Simulation summary

Cs2AuBr7 (I4/mmm), neutral Br vacancy (next to 1 Br), 30-atom cell / DFT-r2SCAN / mean radial displacement of the defect's first coordination shell (positive outward) -2.355 Å / maximum host-atom displacement 2.355 Å
Ga₆Rh₄Sr (P-6m2, #187), neutral vacancy on the gallium sublattice (4-fold site), 33-atom supercell / DFT-PBEsol / mean radial displacement of the defect's first coordination shell (positive outward) -0.043 Å / maximum host-atom displacement 0.148 Å